DFT results

Within DFT (LDA), Cu$_3$In$_2$Ge in P6/mmm is found to have an electronic DOS in a window of about ±0.2 eV centered on the Fermi energy of 0.366 states/eV per atom.